When the (110) face of tetragonal intermetallic MnAuZn<sub>2</sub> in P4/mmm, no. 123 (3.9 Å slab) is calculated with PBEsol, the surface energy σ is 1.35 J m-2.
When the (100) face of monoclinic Mg<sub>4</sub>Zn<sub>3</sub>O<sub>7</sub> (magnesium zinc oxide) in C2/m, no. 12 (9.5 Å slab) is calculated with r²SCAN+D3(BJ)-ATM, the surface energy σ is 1.64 J m-2.